First-principles data

We ran G0W0 with spin-orbit coupling on normal spinel Mg2SnO4 and found that its calculated band gap is 4.76 eV.